## Cr1 Ni1 Rh1 (P4mm, #99)
r2SCAN results
volume per atom: 13 Å3/atom

## B2 Ge1 O6 Tl2 (R-3, #148)
r²SCAN+rVV10 results
volume per atom: 14 Å3/atom

## potassium hafnium fluoride (K2HfF6) (P-3m1, #164)
r2SCAN results
enthalpy of formation: -3.7 eV/atom

## F2 Hg1 Ta3 Ti2 (Cm, #8)
r²SCAN+rVV10 results
magnetic moment per atom: 0.0 Bohr magnetons per atom